Computed values

HfSi₂N₄ (Cc) by PBEsol -> density 6.513 g/cm³, mean distance to the nearest neighbour 1.761 Å, lattice constant a 6.202 Å, lattice constant b 9.590 Å, lattice constant c 5.681 Å, β of the conventional cell 118.7 °
ordered Hg₀.₅Zn₀.₅S (P3m1) by PBEsol -> density 6.170 g/cm³, mean distance to the nearest neighbour 2.378 Å, lattice constant a 3.949 Å, lattice constant c 6.578 Å, mean distance from the S site to its 4 nearest neighbours 2.440 Å
TiZrSi4 (Amm2) by LDA -> density 4.685 g/cm³, mean distance to the nearest neighbour 2.511 Å, lattice constant a 3.586 Å, lattice constant b 3.568 Å, lattice constant c 13.93 Å, mean distance from the Zr site to its 10 nearest neighbours 2.760 Å
4H-ZnS (P63mc), started as P63mc (form 2) by PBE -> density 4.018 g/cm³, mean distance to the nearest neighbour 2.355 Å, lattice constant a 3.845 Å, lattice constant c 12.58 Å, shortest distance from Zn to another atom 2.355 Å; vs observed: a = 3.81, c = 12.46 Å (4H); ZnS (wurtzite 2H, P63mc): density 4.09 g/cm³ (X-ray density)
ordered Sn₀.₅Ge₀.₅O (Pmn2₁) by rev-vdW-DF2 -> density 5.111 g/cm³, mean distance to the nearest neighbour 2.020 Å, lattice constant a 3.237 Å, lattice constant b 9.859 Å, lattice constant c 4.548 Å, mean distance from the O site to its 3 nearest neighbours 2.057 Å
niningerite (MgS) by r²SCAN -> density 2.674 g/cm³, mean distance to the nearest neighbour 2.596 Å, lattice constant a 5.193 Å, mean distance from the Mg site to its 6 nearest neighbours 2.596 Å; vs observed: density 2.68 g/cm³ (cubic, theoretical density), a = 5.22 Å (rock-salt (NaCl type))
ordered Hf₀.₄Ti₀.₆N (R3̄m) by PBEsol -> density 9.322 g/cm³, mean distance to the nearest neighbour 2.152 Å, lattice constant a 3.072 Å, lattice constant c 37.32 Å, mean distance from the Ti site to its 6 nearest neighbours 2.143 Å
BiPbSbSe₄ (R3m) by rev-vdW-DF2 -> density 7.102 g/cm³, mean distance to the nearest neighbour 2.889 Å, lattice constant a 4.172 Å, lattice constant c 39.74 Å, mean distance from the Pb site to its 3 nearest neighbours 2.858 Å
Au₂YSi₂ (I4/mmm) by PBEsol -> density 9.948 g/cm³, mean distance to the nearest neighbour 2.563 Å, lattice constant a 4.214 Å, lattice constant c 10.13 Å, mean distance from the Au site to its 4 nearest neighbours 2.524 Å; vs observed: a = 4.23, c = 10.18 Å (ThCr2Si2 type, X-ray powder diffraction)
TaNi₂Si (P4mm) by PBE -> density 10.52 g/cm³, mean distance to the nearest neighbour 2.462 Å, lattice constant a 2.900 Å, lattice constant c 6.128 Å, mean distance from the Ta site to its 10 nearest neighbours 2.740 Å
SnGaAu (I4mm) by PBEsol -> density 10.62 g/cm³, mean distance to the nearest neighbour 2.853 Å, lattice constant a 3.199 Å, lattice constant c 11.78 Å, mean distance from the Au site to its 12 nearest neighbours 3.003 Å
MnCo3 (P4/mmm) by PBEsol -> density 8.769 g/cm³, mean distance to the nearest neighbour 2.418 Å, lattice constant a 2.776 Å, lattice constant c 5.694 Å, mean distance from the Co site to its 8 nearest neighbours 2.420 Å
Ti₂Mo₂CN₃ (Pmm2) by PBE -> density 7.117 g/cm³, mean distance to the nearest neighbour 2.117 Å, lattice constant a 3.024 Å, lattice constant b 4.302 Å, lattice constant c 6.128 Å, mean distance from the Mo site to its 6 nearest neighbours 2.179 Å
simple cubic Sn by PBE (remark: doubtful) -> density 6.741 g/cm³; vs observed: Sn (white (β), I41/amd): density 7.28 g/cm³ (298 K)
Rb2CrF6 (Fm-3m), +3% biaxial strain in the (001) plane by PBEsol -> density 3.588 g/cm³, mean distance to the nearest neighbour 2.092 Å, shortest distance from Rb to its first shell of neighbours 3.012 Å, longest distance from Rb to its first shell of neighbours 3.093 Å, strain normal to the (001) plane -3.203 %
cubic SrZrO3 (Pm-3m) by PBEsol -> density 5.369 g/cm³, mean distance to the nearest neighbour 2.233 Å, lattice constant a 4.124 Å, shortest distance from Zr to another atom 2.062 Å; vs observed: density 5.48 g/cm³ (cubic perovskite, pycnometry), a = 4.154 Å (cubic perovskite)
perovskite SnCdO₃ by r²SCAN -> density 7.591 g/cm³, mean distance to the nearest neighbour 2.106 Å, lattice constant a 5.615 Å, lattice constant b 7.921 Å, lattice constant c 5.491 Å, shortest distance from Sn to another atom 2.060 Å; vs observed: density 7.615 g/cm³ (perovskite type, X-ray cell volume), a = 7.8 Å (distorted perovskite, pseudocubic cell, on the paper's own axes)
ordered Hf₀.₂₅Ti₀.₇₅Si (Pmc2₁) by r²SCAN -> density 5.874 g/cm³, mean distance to the nearest neighbour 2.495 Å, lattice constant a 3.670 Å, lattice constant b 10.11 Å, lattice constant c 6.619 Å
CoO (R3̄m) by PBE (remark: doubtful: this method may have relaxed the cell to another structure than the given one) -> density 6.751 g/cm³, mean distance to the nearest neighbour 2.106 Å, lattice constant a 2.827 Å, lattice constant c 7.990 Å, mean distance from the Co site to its 6 nearest neighbours 2.106 Å; vs observed: CoO (rock salt, Fm-3m): density 6.438 g/cm³ (299 K, X-ray density)
MoOS (Cmmm) by PBE -> density 5.512 g/cm³, mean distance to the nearest neighbour 2.136 Å, lattice constant a 6.901 Å, lattice constant b 8.469 Å, lattice constant c 2.969 Å, mean distance from the Mo site to its first shell of neighbours 2.049 Å
Ru₂K₃OBr₁₀ (I4/mmm) by PBEsol -> density 4.060 g/cm³, mean distance to the nearest neighbour 2.539 Å, lattice constant a 7.241 Å, lattice constant c 17.70 Å, mean distance from the Ru site to its first shell of neighbours 1.780 Å
CoCuIn3 (P3m1) by PBE -> density 8.250 g/cm³, mean distance to the nearest neighbour 2.655 Å, lattice constant a 4.488 Å, lattice constant c 5.388 Å, mean distance from the In site to its first shell of neighbours 2.969 Å
Ca3AlN3 (P4/mmm) by PBEsol -> density 2.844 g/cm³, mean distance to the nearest neighbour 2.093 Å, lattice constant a 3.510 Å, lattice constant c 8.967 Å, mean distance from the Al site to its 2 nearest neighbours 1.761 Å; vs observed: Ca3AlN3 (monoclinic, P21/c): density 2.993 g/cm³ (single crystal, calculated from X-ray cell)
ordered K₀.₅Li₀.₅TaO₃ (R32) by PBEsol -> density 7.043 g/cm³, mean distance to the nearest neighbour 2.067 Å, lattice constant a 5.480 Å, mean distance from the Ta site to its 6 nearest neighbours 1.980 Å
ZrAl₂CaO₆ (R32) by PBE -> density 4.603 g/cm³, mean distance to the nearest neighbour 1.953 Å, lattice constant a 5.258 Å, lattice constant c 12.71 Å, mean distance from the Ca site to its 3 nearest neighbours 2.246 Å
Ni₅Pt₃MnFe₃ (Pmmm) by PBEsol -> density 12.55 g/cm³, mean distance to the nearest neighbour 2.506 Å, lattice constant a 3.626 Å, lattice constant b 3.669 Å, lattice constant c 10.95 Å, mean distance from the Mn site to its 12 nearest neighbours 2.680 Å
PbAg₂SiS₄ (C2/m) by PBE -> density 5.428 g/cm³, mean distance to the nearest neighbour 2.505 Å, lattice constant a 13.19 Å, lattice constant b 3.643 Å, lattice constant c 7.377 Å, β of the conventional cell 91.63 °
CrAgO₂ (R3m) by PBEsol (remark: not the ground state) -> density 6.988 g/cm³, mean distance to the nearest neighbour 2.017 Å, lattice constant a 2.934 Å, lattice constant c 18.35 Å, mean distance from the O site to its first shell of neighbours 2.171 Å; vs observed: CrAgO2 (R-3m): density 6850 kg/m³
ZnCs₄PAs (R3m) by r²SCAN -> density 3.739 g/cm³, mean distance to the nearest neighbour 3.048 Å, lattice constant a 6.227 Å, lattice constant c 27.89 Å, mean distance from the Cs site to its first shell of neighbours 4.003 Å
TiPb₂O₄ (I4/mmm) by LDA -> density 9.271 g/cm³, mean distance to the nearest neighbour 2.098 Å, lattice constant a 3.854 Å, lattice constant c 12.69 Å, mean distance from the Pb site to its 9 nearest neighbours 2.688 Å
WHfN₂ (C2/m) by PBEsol -> density 15.08 g/cm³, mean distance to the nearest neighbour 2.201 Å, lattice constant a 12.60 Å, lattice constant b 2.956 Å, lattice constant c 7.684 Å, β of the conventional cell 115.7 °
Pb₂Si₃C₃Sn₂ (R3m) by rev-vdW-DF2 -> density 6.826 g/cm³, mean distance to the nearest neighbour 2.186 Å, lattice constant a 3.243 Å, lattice constant c 61.88 Å, mean distance from the Pb site to its first shell of neighbours 3.094 Å